Relaxed structures from a DFT study of these cases:
- an O vacancy with 2 N in place of 2 O beside it near the interface of orthorhombic Hf0.5Zr0.5O2(100) on amorphous Al2O3
- an O vacancy near the interface of orthorhombic Hf0.5Zr0.5O2(100) on amorphous Al2O3

They can include metastable forms and reference structures, such as a clean host or a free molecule. Learned potentials proposed many of the starting structures, and made any amorphous part.

A periodic cell (Al54Hf25N2O178Zr25, charge +2), relaxed in r2SCAN:
284
Lattice="11.3069 0 0 0.0483 11.343 0 0 0 24.4208" pbc="T T T"
O 6.21 1.575 0.1
O 7.127 3.961 0.068
O 3.642 8.166 0.091
O 7.511 8.702 0.14
O 4.514 10.744 0.087
O 1.425 3.402 0.17
O 4.699 4.463 0.226
O 8.663 6.112 0.228
O 8.935 2.146 0.446
O 10.093 10.101 0.372
O 11.165 6.471 0.545
O 1.834 10.989 0.527
Zr 6.433 11.08 0.957
Zr 4.154 6.377 1.059
Zr 1.918 1.644 1.151
Zr 8.865 4.239 1.187
Zr 11.107 8.359 1.243
Hf 1.091 5.055 1.429
Hf 9.876 0.619 1.549
Hf 5.543 3.023 1.464
Hf 7.552 7.21 1.529
Hf 3.264 9.716 1.454
O 3.798 1.801 1.81
O 8.184 10.932 1.972
O 10.663 4.019 2.081
O 1.561 8.585 2.066
O 5.929 6.16 2.244
O 9.454 7.912 2.429
O 0.416 1.128 2.507
O 2.806 5.626 2.533
O 5.093 10.198 2.473
O 7.308 3.395 2.575
O 6.073 1.194 2.703
O 3.873 7.983 2.722
O 1.64 3.381 2.789
O 8.366 5.658 2.822
O 10.595 10.25 2.829
O 0.385 6.37 3.126
O 7.103 8.53 3.129
O 2.65 10.923 3.118
O 9.386 1.758 3.208
O 4.876 3.917 3.228
Zr 4.349 0.632 3.719
Zr 8.818 9.657 3.711
Zr 11.149 2.886 3.791
Zr 2.116 7.414 3.788
Zr 6.583 5.117 3.879
Hf 7.55 1.833 4.08
Hf 3.072 4.073 4.12
Hf 9.884 6.361 4.082
Hf 5.325 8.643 4.088
Hf 0.808 10.89 4.085
O 3.163 2.005 4.632
O 0.929 8.848 4.636
O 7.699 11.104 4.625
O 9.993 4.325 4.671
O 5.437 6.605 4.714
O 0.138 1.266 5.139
O 2.407 5.811 5.144
O 9.204 8.085 5.1
O 4.679 10.38 5.13
O 6.927 3.521 5.208
O 5.785 1.3 5.371
O 1.301 3.539 5.416
O 8.085 5.823 5.402
O 3.543 8.116 5.37
O 10.337 10.368 5.393
O 8.831 2.014 5.829
O 11.116 6.554 5.826
O 6.602 8.838 5.827
O 2.071 11.066 5.831
O 4.333 4.277 5.858
Zr 1.944 1.773 6.403
Zr 8.74 4.075 6.417
Zr 4.211 6.356 6.411
Zr 10.993 8.627 6.376
Zr 6.492 10.897 6.382
Hf 9.979 0.609 6.704
Hf 0.954 5.133 6.727
Hf 7.739 7.407 6.718
Hf 3.252 9.685 6.727
Hf 5.486 2.867 6.751
O 3.776 1.705 7.307
O 10.572 3.977 7.311
O 6.064 6.239 7.272
O 1.532 8.55 7.274
O 8.311 10.81 7.293
O 2.72 5.644 7.744
O 0.444 1.104 7.752
O 7.253 3.397 7.796
O 9.507 7.937 7.769
O 5.039 10.187 7.82
O 6.135 1.138 8.032
O 8.426 5.658 8.016
O 3.893 7.943 7.993
O 10.653 10.183 7.978
O 1.603 3.373 8.069
O 9.393 1.75 8.482
O 4.886 3.963 8.519
O 0.354 6.26 8.464
O 7.146 8.504 8.49
O 2.673 10.8 8.472
Zr 4.361 0.573 9.036
Zr 6.601 5.154 9.037
Zr 2.085 7.391 8.984
Zr 8.864 9.704 9.017
Zr 11.095 2.862 9.062
Hf 9.856 6.38 9.343
Hf 0.804 10.855 9.274
Hf 7.587 1.875 9.389
Hf 3.068 4.004 9.373
Hf 5.347 8.591 9.389
O 5.363 6.559 9.849
O 0.871 8.807 9.883
O 7.706 11.16 9.938
O 3.204 1.967 9.963
O 10.04 4.349 10.014
O 0.147 1.218 10.341
O 2.401 5.73 10.286
O 6.982 3.585 10.402
O 9.235 8.108 10.422
O 8.068 5.853 10.594
O 3.458 8.061 10.617
O 4.696 10.332 10.573
O 10.256 10.457 10.579
O 5.771 1.339 10.698
O 1.327 3.476 10.766
O 6.687 8.855 11.1
O 1.997 10.92 11.058
O 8.854 2.03 11.151
O 4.363 4.279 11.239
O 11.103 6.62 11.153
Zr 1.879 1.528 11.573
Zr 4.102 6.326 11.623
Zr 10.982 8.767 11.59
Zr 6.573 10.841 11.613
Zr 8.66 4.128 11.693
Hf 0.872 5.145 11.845
Hf 7.872 7.375 11.976
Hf 9.999 0.653 12.131
Hf 5.332 2.756 12.099
Hf 3.229 9.528 12.066
O 5.918 6.73 12.388
O 3.479 2.047 12.718
O 10.584 4.17 12.666
O 8.39 10.721 12.715
O 2.404 5.979 12.829
O 1.365 8.542 12.79
O 0.376 1.619 12.947
O 7.059 3.279 12.975
O 9.632 8.037 13.12
O 10.911 10.339 13.107
O 5.852 0.577 13.242
O 8.258 5.659 13.171
N 3.797 7.974 13.518
O 2.479 10.77 13.587
N 4.632 9.357 13.705
O 9.425 2.065 13.849
Al 5.658 7.764 13.845
O 7.343 8.309 13.845
Al 11.019 2.983 13.951
Al 2.06 7.248 14.118
Al 8.716 9.516 14.061
Al 1.002 9.966 14.143
O 1.516 3.67 14.238
Al 3.043 2.735 14.3
O 4.444 3.799 14.326
Al 7.921 2.762 14.386
O 0.327 6.353 14.491
Al 10.184 7.332 14.722
Al 6.46 0.228 14.85
Al 7.628 5.77 14.83
Al 3.751 10.817 14.819
O 5.861 6.288 14.957
O 2.807 1.335 15.294
Al 4.422 5.244 15.28
O 1.478 8.524 15.292
O 7.806 10.458 15.319
O 7.068 1.728 15.449
O 2.741 5.927 15.444
O 10.027 9.018 15.395
O 8.039 4.151 15.487
Al 0.987 4.955 15.454
O 10.799 3.86 15.551
O 0.637 10.993 15.615
O 8.898 6.643 15.713
O 5.071 0.034 15.847
O 3.109 10.143 16.382
Al 1.744 0.684 16.523
Al 9.422 3.913 16.624
Al 10.987 9.911 16.606
Al 2.215 8.731 16.899
O 4.423 4.97 17.044
Al 8.195 10.219 17.022
Al 7.342 1.92 17.161
O 9.092 2.272 17.26
O 1.15 5.187 17.265
Al 4.384 10.99 17.448
Al 2.868 5.742 17.539
O 6.853 6.257 17.497
O 9.801 10.854 17.487
Al 8.713 6.824 17.589
O 7.879 8.568 17.56
O 0.548 1.357 17.695
O 5.256 9.357 17.741
O 7.268 0.24 17.772
O 3.015 7.477 17.812
O 0.79 9.274 17.847
O 2.882 0.683 17.91
O 6.44 3.147 17.872
O 9.479 5.115 17.872
Al 6.256 7.916 17.857
Al 5.929 4.767 17.956
O 10.361 7.341 18.084
Al 10.18 1.177 18.179
Al 11.253 5.79 18.482
O 5.033 0.049 19.101
Al 1.683 1.116 19.183
Al 11.336 8.357 19.261
O 3.124 5.452 19.371
O 1.042 6.918 19.447
Al 7.013 0.092 19.517
O 5.583 7.667 19.517
Al 5.042 9.425 19.56
O 10.236 2.136 19.723
O 1.7 2.882 19.724
O 5.852 4.929 19.716
O 8.178 6.668 19.801
Al 2.766 7.271 19.816
O 10.844 4.788 19.948
O 3.316 9.117 19.917
O 8.819 0.19 20.039
O 0.56 11.193 19.972
O 9.872 8.891 20.201
O 6.817 1.632 20.327
O 4.455 2.817 20.297
O 8.125 3.705 20.299
Al 3.077 3.922 20.251
Al 9.108 5.121 20.287
Al 0.114 3.213 20.426
Al 6.459 6.418 20.361
O 6.553 10.002 20.366
O 2.779 0.548 20.526
Al 4.464 1.058 20.457
Al 6.271 3.362 20.522
Al 8.638 1.987 20.619
Al 10.289 10.608 20.674
Al 2.093 10.243 20.756
O 0.917 8.895 20.938
Al 8.982 7.695 21.259
O 9.272 5.98 21.817
O 3.053 7.159 21.761
O 2.543 4.295 21.945
O 5.035 0.268 21.958
O 0.249 2.745 22.125
O 6.377 6.246 22.083
O 7.762 8.673 22.08
Al 6.367 10.275 22.112
O 6.263 3.485 22.311
O 8.784 2.09 22.379
Al 0.314 8.14 22.418
O 2.805 10.101 22.422
O 10.372 10.596 22.411
O 0.49 6.378 22.464
O 5.314 8.873 22.516
Al 2.143 5.896 22.657
Al 3.612 8.552 22.786
Al 1.827 2.974 22.926
O 9.915 8.041 22.938
Al 3.677 0.136 23.117
Al 6.59 7.768 23.134
O 2.768 1.595 23.391
Al 10.22 2.47 23.426
Al 6.054 4.951 23.423
Al 10.123 6.002 23.429
Al 8.861 9.592 23.442
O 7.476 10.879 23.375
Al 7.364 2.462 23.455
O 10.094 4.21 23.842
O 0.855 8.956 23.844
Al 0.286 10.7 23.828
O 11.168 1.118 24.263
O 2.433 5.832 24.381
O 5.95 6.66 24.351

A periodic cell (Al54Hf25N2O178Zr25, charge -1, net moment 1 μB), relaxed in r2SCAN:
284
Lattice="11.3069 0 0 0.0483 11.343 0 0 0 24.4208" pbc="T T T"
O 7.115 3.95 0.016
O 6.203 1.584 0.072
O 1.384 3.397 0.149
O 3.619 8.173 0.108
O 7.508 8.693 0.12
O 4.483 10.773 0.091
O 4.694 4.47 0.213
O 8.622 6.111 0.152
O 10.082 10.066 0.384
O 8.998 2.167 0.496
O 11.131 6.435 0.512
O 1.81 10.973 0.521
Zr 6.432 11.082 0.922
Zr 4.145 6.379 1.047
Zr 1.918 1.64 1.125
Zr 8.869 4.241 1.136
Zr 11.107 8.305 1.224
Hf 5.548 3.033 1.446
Hf 1.082 5.057 1.41
Hf 9.882 0.608 1.541
Hf 7.553 7.206 1.498
Hf 3.259 9.726 1.457
O 3.794 1.817 1.786
O 8.173 10.943 1.953
O 10.659 4.029 2.057
O 1.557 8.587 2.059
O 5.936 6.157 2.218
O 9.451 7.912 2.412
O 0.423 1.131 2.486
O 7.317 3.404 2.543
O 2.806 5.631 2.522
O 5.102 10.203 2.459
O 6.073 1.212 2.688
O 3.876 7.992 2.724
O 1.641 3.392 2.774
O 8.379 5.664 2.788
O 10.582 10.267 2.858
O 0.386 6.397 3.093
O 7.107 8.532 3.098
O 2.656 10.935 3.112
O 9.403 1.756 3.208
O 4.886 3.929 3.207
Zr 4.362 0.64 3.716
Zr 8.812 9.653 3.706
Zr 11.157 2.888 3.776
Zr 2.126 7.428 3.788
Zr 6.601 5.126 3.862
Hf 7.568 1.841 4.065
Hf 3.083 4.085 4.11
Hf 9.894 6.366 4.07
Hf 5.339 8.658 4.081
Hf 0.814 10.897 4.094
O 3.183 2.021 4.609
O 10.012 4.334 4.645
O 0.958 8.86 4.638
O 7.728 11.118 4.608
O 5.455 6.615 4.687
O 0.159 1.279 5.124
O 2.428 5.826 5.134
O 9.232 8.095 5.086
O 4.701 10.394 5.11
O 6.952 3.53 5.178
O 5.815 1.307 5.362
O 1.327 3.554 5.406
O 8.11 5.83 5.376
O 3.571 8.131 5.371
O 10.382 10.371 5.429
O 8.853 2.02 5.819
O 4.362 4.294 5.832
O 11.144 6.561 5.807
O 6.643 8.853 5.786
O 2.101 11.084 5.823
Zr 1.965 1.79 6.409
Zr 8.767 4.083 6.414
Zr 4.251 6.372 6.41
Zr 11.023 8.634 6.411
Zr 6.53 10.908 6.388
Hf 9.993 0.615 6.726
Hf 5.514 2.882 6.744
Hf 0.99 5.151 6.733
Hf 7.789 7.426 6.709
Hf 3.28 9.707 6.736
O 6.106 6.253 7.242
O 3.804 1.723 7.276
O 10.606 3.99 7.282
O 1.564 8.576 7.284
O 8.339 10.818 7.294
O 0.472 1.114 7.734
O 2.765 5.662 7.735
O 7.279 3.42 7.762
O 9.55 7.943 7.76
O 5.07 10.212 7.778
O 6.168 1.165 8.027
O 8.479 5.678 7.992
O 3.939 7.959 7.985
O 10.667 10.203 8.032
O 1.627 3.403 8.064
O 7.19 8.521 8.421
O 9.414 1.779 8.469
O 4.915 3.985 8.492
O 0.405 6.292 8.454
O 2.702 10.815 8.48
Zr 4.412 0.604 9.048
Zr 6.662 5.16 9.021
Zr 2.159 7.405 9.014
Zr 11.117 2.879 9.059
Zr 8.853 9.717 9.105
Hf 0.842 10.841 9.301
Hf 7.624 1.859 9.43
Hf 3.116 4.029 9.382
Hf 9.918 6.387 9.36
Hf 5.42 8.613 9.392
O 5.424 6.562 9.83
O 3.19 1.987 9.913
O 0.963 8.815 9.908
O 7.738 11.19 9.942
O 10.045 4.363 9.963
O 0.195 1.22 10.303
O 2.447 5.756 10.287
O 7.037 3.601 10.364
O 9.361 8.104 10.422
O 4.779 10.355 10.449
O 8.078 5.905 10.566
O 3.559 8.112 10.631
O 10.337 10.437 10.625
O 5.731 1.378 10.715
O 1.332 3.518 10.757
O 6.861 8.896 10.957
O 8.909 2.032 11.156
O 4.369 4.253 11.224
O 11.184 6.58 11.205
O 2.091 10.948 11.152
Zr 1.893 1.576 11.54
Zr 4.168 6.337 11.59
Zr 8.671 4.177 11.676
Zr 11.114 8.751 11.651
Zr 6.5 10.871 11.746
Hf 0.927 5.095 11.965
Hf 7.922 7.444 11.979
Hf 3.456 9.63 12.102
Hf 10.021 0.619 12.158
Hf 5.358 2.775 12.227
O 5.882 6.949 12.426
O 10.531 4.131 12.64
O 8.475 10.695 12.695
O 3.458 1.958 12.752
O 2.498 6.061 12.833
O 0.405 1.63 12.938
O 1.53 8.495 12.87
O 7.118 3.462 12.974
O 8.394 5.736 13.11
O 9.723 8.076 13.104
O 11.112 10.343 13.103
O 6.234 1.031 13.212
N 5.23 9.864 13.169
O 9.427 1.966 13.864
Al 10.98 2.964 13.943
O 1.417 3.879 13.926
Al 5.715 8.073 13.863
O 7.481 8.294 13.854
O 2.812 10.463 13.895
Al 8.74 9.556 14.082
Al 2.916 2.842 14.214
O 4.39 3.794 14.159
Al 1.962 7.151 14.169
Al 1.169 9.916 14.206
Al 7.876 2.642 14.333
O 0.287 6.34 14.483
Al 7.705 5.63 14.74
Al 10.117 7.313 14.721
Al 6.361 0.268 14.8
O 6.014 5.907 14.803
Al 4.146 9.954 15.021
Al 4.487 5.209 15.198
O 7.799 10.561 15.259
O 8.154 4.043 15.395
Al 0.971 4.922 15.439
O 2.721 5.841 15.394
N 4.885 8.302 15.438
O 1.57 8.441 15.352
O 10.029 9.006 15.397
O 6.973 1.755 15.507
O 2.317 1.952 15.495
O 10.832 3.824 15.597
O 0.684 10.952 15.622
O 8.906 6.541 15.741
O 5.051 11.314 15.825
Al 1.754 0.725 16.522
Al 10.98 9.924 16.603
O 3.055 10.176 16.56
Al 9.383 3.939 16.664
Al 5.955 8.076 16.909
O 4.4 4.876 16.957
Al 2.242 8.703 16.982
Al 8.148 10.26 16.965
Al 7.321 1.956 17.187
O 1.145 5.222 17.245
O 9.083 2.277 17.279
O 7.755 8.588 17.281
Al 2.904 5.692 17.474
O 6.606 6.424 17.456
O 9.766 10.839 17.47
Al 4.351 11.058 17.51
Al 8.49 6.866 17.645
O 0.501 1.26 17.742
O 7.273 0.268 17.776
O 3.053 7.413 17.815
O 0.711 9.179 17.839
O 2.889 0.805 17.925
O 6.439 3.191 17.919
Al 5.904 4.828 17.893
O 5.261 9.417 17.875
O 8.978 5.053 17.982
Al 10.132 1.149 18.179
O 10.291 7.156 18.25
Al 0.174 5.854 18.598
O 5.061 0.225 19.071
Al 1.654 1.11 19.183
O 3.091 5.363 19.305
Al 11.325 8.332 19.305
Al 6.903 0.078 19.495
O 1.173 6.988 19.511
Al 4.977 9.251 19.576
O 10.179 2.084 19.743
O 1.644 2.861 19.74
O 5.827 4.933 19.666
O 7.96 6.799 19.718
O 10.82 4.727 19.781
Al 3.03 7.256 19.766
O 3.194 9.223 19.847
Al 9.012 5.132 19.944
O 4.963 7.505 19.865
O 0.522 11.198 20.013
O 8.745 0.146 20.075
O 9.812 8.898 20.147
Al 3.036 3.887 20.227
O 4.426 2.825 20.307
O 8.105 3.687 20.31
Al 6.271 6.465 20.312
O 6.792 1.619 20.366
Al 0.047 3.188 20.4
Al 6.255 3.367 20.434
O 6.433 9.963 20.35
Al 4.422 1.074 20.456
O 2.739 0.563 20.555
Al 8.585 1.959 20.626
Al 10.241 10.586 20.675
Al 2.031 10.252 20.76
O 0.807 8.941 20.98
Al 8.884 7.686 21.131
O 9.298 5.986 21.566
O 3.02 7.172 21.806
O 2.508 4.285 21.932
O 5.006 0.283 21.965
O 0.195 2.742 22.11
O 6.389 6.256 22.059
O 7.742 8.695 22.055
Al 6.325 10.275 22.095
O 6.195 3.516 22.256
O 8.721 2.059 22.4
O 0.457 6.335 22.441
Al 0.267 8.096 22.408
O 2.771 10.093 22.428
O 10.286 10.557 22.426
Al 2.12 5.89 22.639
O 5.29 8.89 22.568
Al 3.584 8.549 22.799
Al 1.777 2.966 22.899
O 9.867 7.974 22.914
Al 3.641 0.133 23.101
Al 6.579 7.769 23.108
Al 7.251 2.49 23.347
Al 10.049 5.991 23.283
O 2.73 1.595 23.386
Al 10.172 2.454 23.417
Al 6.04 4.974 23.383
Al 8.85 9.571 23.409
O 7.435 10.865 23.374
O 10.03 4.214 23.762
O 0.819 8.921 23.829
Al 0.252 10.664 23.82
O 11.149 1.085 24.223
O 5.923 6.669 24.327
O 2.419 5.829 24.369

A periodic cell (Al54Hf25N2O178Zr25, charge +4, net moment 2 μB), relaxed in r2SCAN:
284
Lattice="11.3069 0 0 0.0483 11.343 0 0 0 24.4208" pbc="T T T"
O 6.219 1.57 0.107
O 7.119 3.962 0.081
O 3.639 8.177 0.092
O 7.483 8.733 0.143
O 4.512 10.747 0.086
O 1.419 3.414 0.17
O 4.693 4.47 0.226
O 8.653 6.133 0.22
O 8.928 2.159 0.435
O 10.085 10.119 0.368
O 11.158 6.484 0.545
O 1.829 11.002 0.526
Zr 6.433 11.067 0.939
Zr 4.146 6.383 1.047
Zr 1.91 1.654 1.145
Zr 8.858 4.259 1.172
Zr 11.095 8.375 1.23
Hf 1.082 5.066 1.418
Hf 3.251 9.727 1.447
Hf 9.868 0.634 1.536
Hf 5.538 3.023 1.452
Hf 7.536 7.23 1.514
O 3.791 1.806 1.815
O 8.177 10.947 1.978
O 10.65 4.04 2.083
O 1.541 8.61 2.073
O 5.912 6.194 2.246
O 9.439 7.929 2.424
O 0.4 1.144 2.502
O 2.792 5.643 2.529
O 5.078 10.211 2.477
O 7.296 3.41 2.579
O 6.064 1.204 2.71
O 3.853 7.999 2.726
O 1.629 3.391 2.781
O 8.351 5.673 2.81
O 10.585 10.263 2.829
O 0.37 6.392 3.126
O 7.087 8.548 3.129
O 2.635 10.943 3.117
O 9.372 1.772 3.205
O 4.865 3.935 3.216
Zr 4.333 0.649 3.7
Zr 8.797 9.68 3.69
Zr 11.129 2.906 3.772
Zr 2.097 7.433 3.774
Zr 6.568 5.13 3.853
Hf 7.535 1.848 4.065
Hf 3.06 4.095 4.096
Hf 9.863 6.387 4.056
Hf 5.306 8.665 4.07
Hf 0.795 10.912 4.069
O 3.152 2.029 4.63
O 7.688 11.121 4.639
O 9.977 4.353 4.671
O 5.423 6.625 4.712
O 0.926 8.874 4.659
O 0.124 1.284 5.133
O 2.392 5.829 5.135
O 9.186 8.109 5.097
O 4.659 10.399 5.13
O 6.908 3.539 5.209
O 5.776 1.313 5.389
O 1.274 3.566 5.395
O 8.056 5.85 5.388
O 3.518 8.136 5.38
O 10.315 10.39 5.397
O 8.824 2.045 5.822
O 11.098 6.59 5.816
O 6.58 8.864 5.828
O 2.056 11.095 5.83
O 4.317 4.296 5.851
Zr 1.94 1.801 6.368
Zr 8.707 4.102 6.383
Zr 4.211 6.371 6.378
Zr 10.973 8.652 6.355
Zr 6.467 10.91 6.37
Hf 9.954 0.637 6.673
Hf 5.472 2.882 6.744
Hf 0.928 5.162 6.679
Hf 7.725 7.437 6.69
Hf 3.235 9.717 6.709
O 3.758 1.735 7.306
O 10.537 4.036 7.308
O 6.053 6.287 7.279
O 1.495 8.611 7.336
O 8.29 10.855 7.305
O 0.411 1.146 7.745
O 2.685 5.685 7.722
O 7.244 3.405 7.81
O 9.483 7.966 7.768
O 5.008 10.21 7.818
O 1.571 3.405 8.022
O 8.407 5.681 7.995
O 3.88 7.956 7.994
O 10.654 10.191 7.994
O 6.087 1.167 8.104
O 9.36 1.768 8.485
O 4.876 4.043 8.474
O 0.332 6.339 8.459
O 7.141 8.546 8.495
O 2.641 10.855 8.462
Zr 2.082 7.421 8.947
Zr 4.31 0.592 9.049
Zr 11.046 2.916 9.008
Zr 6.599 5.165 8.998
Zr 8.834 9.749 8.992
Hf 0.755 10.977 9.245
Hf 3.043 4.087 9.261
Hf 9.817 6.41 9.304
Hf 7.571 1.863 9.418
Hf 5.339 8.616 9.363
O 3.26 2.099 9.924
O 5.406 6.578 9.87
O 10.018 4.391 10.015
O 7.683 11.157 9.98
O 2.385 5.78 10.25
O 1.174 8.99 10.159
O 0.105 1.308 10.344
O 6.912 3.588 10.435
O 9.197 8.14 10.426
O 8.051 5.856 10.592
O 3.526 8.027 10.596
O 4.637 10.319 10.564
O 10.273 10.474 10.555
O 1.293 3.582 10.681
O 5.776 1.306 10.88
O 2.047 11.207 10.97
O 11.093 6.692 11.102
O 6.63 8.852 11.141
O 8.864 2.056 11.153
O 4.324 4.342 11.154
Zr 1.889 1.774 11.507
Zr 4.112 6.311 11.565
Zr 10.908 8.788 11.598
Zr 8.673 4.122 11.683
Hf 2.826 9.567 11.693
Zr 6.537 10.8 11.678
Hf 0.842 5.22 11.797
Hf 5.339 2.906 12.034
Hf 7.846 7.366 11.96
Hf 10.05 0.693 12.134
O 5.858 6.71 12.476
O 3.536 2.058 12.671
O 10.612 4.184 12.661
O 2.405 6.009 12.772
O 1.34 8.481 12.793
O 8.384 10.783 12.786
O 0.449 1.635 12.936
O 7.083 3.195 12.983
O 11.017 10.353 13.046
O 9.605 8.029 13.116
O 8.239 5.646 13.163
O 2.688 10.564 13.515
O 5.546 11.232 13.488
N 3.781 8.133 13.564
O 9.506 2.028 13.813
O 7.322 8.37 13.805
Al 11.077 2.984 13.948
Al 5.82 7.571 14.018
Al 2.009 7.167 14.13
Al 8.732 9.51 14.092
Al 1.105 9.931 14.138
O 1.57 3.658 14.229
Al 3.078 2.71 14.262
O 4.486 3.766 14.271
Al 7.986 2.656 14.361
O 0.33 6.321 14.492
N 4.458 8.764 14.458
Al 10.182 7.306 14.732
Al 3.859 11.018 14.784
Al 7.712 5.616 14.86
Al 6.471 0.043 14.954
O 5.942 6.103 15.001
O 2.851 1.272 15.207
Al 4.432 5.15 15.311
O 1.573 8.494 15.275
O 10.095 8.996 15.347
O 7.123 1.589 15.367
O 2.788 5.911 15.361
O 7.839 10.338 15.406
O 8.143 4.025 15.469
Al 1.028 4.922 15.469
O 0.674 10.976 15.55
O 10.863 3.813 15.56
O 8.885 6.622 15.704
O 5.105 0.063 15.986
O 3.052 10.276 16.403
Al 1.825 0.59 16.528
Al 11.03 9.907 16.573
Al 9.494 3.817 16.657
Al 2.288 8.752 16.887
Al 7.372 1.858 17.105
O 4.395 4.909 17.063
Al 8.226 10.157 17.111
O 9.127 2.183 17.258
O 1.197 5.193 17.258
O 6.832 6.231 17.508
O 9.837 10.784 17.495
Al 4.381 11.01 17.518
Al 2.893 5.742 17.614
Al 8.704 6.786 17.631
O 7.872 8.515 17.604
O 0.57 1.263 17.677
O 6.474 3.127 17.738
O 7.283 0.203 17.776
O 9.522 5.084 17.835
O 3.077 7.478 17.785
O 0.828 9.258 17.81
O 5.238 9.348 17.772
O 2.952 0.81 17.918
Al 6.231 7.894 17.882
Al 5.936 4.721 17.951
O 10.366 7.33 18.07
Al 10.204 1.096 18.236
Al 11.27 5.792 18.469
O 5.05 0.04 19.148
Al 1.7 1.146 19.169
Al 0.043 8.36 19.234
O 3.157 5.474 19.412
O 1.076 6.93 19.409
Al 7.025 0.103 19.521
O 5.591 7.654 19.549
Al 5.067 9.419 19.596
O 10.275 2.167 19.713
O 1.719 2.91 19.711
O 5.874 4.888 19.703
O 8.198 6.643 19.778
Al 2.78 7.295 19.851
O 3.327 9.128 19.923
O 8.878 0.214 19.968
O 10.862 4.817 19.951
O 0.562 11.195 19.954
O 9.881 8.887 20.187
O 6.858 1.641 20.322
O 4.475 2.816 20.317
O 8.143 3.715 20.303
Al 3.102 3.928 20.268
Al 9.13 5.122 20.313
Al 0.141 3.241 20.426
Al 6.474 6.383 20.352
O 6.597 10.006 20.375
O 2.768 0.559 20.526
Al 4.451 1.061 20.471
Al 8.676 2.005 20.605
Al 6.291 3.35 20.56
Al 10.307 10.599 20.666
Al 2.09 10.254 20.754
O 0.922 8.896 20.926
Al 8.99 7.702 21.254
O 9.267 5.996 21.826
O 3.05 7.176 21.771
O 5.036 0.275 21.964
O 2.558 4.307 21.953
O 0.264 2.768 22.124
O 6.376 6.233 22.075
O 7.768 8.665 22.086
Al 6.367 10.289 22.114
O 6.28 3.475 22.333
O 8.804 2.091 22.369
Al 0.318 8.152 22.415
O 2.799 10.115 22.423
O 10.37 10.598 22.403
O 0.488 6.389 22.459
O 5.312 8.881 22.5
Al 2.14 5.906 22.656
Al 3.61 8.57 22.789
Al 1.838 2.988 22.93
O 9.921 8.052 22.944
Al 3.674 0.146 23.121
Al 6.582 7.766 23.116
O 2.774 1.609 23.401
Al 10.232 2.487 23.414
Al 6.055 4.95 23.424
Al 10.123 6.022 23.428
Al 8.862 9.601 23.432
O 7.484 10.894 23.365
Al 7.391 2.452 23.469
O 10.091 4.226 23.842
O 0.855 8.969 23.843
Al 0.283 10.713 23.821
O 11.167 1.131 24.258
O 5.947 6.665 24.343
O 2.424 5.843 24.38
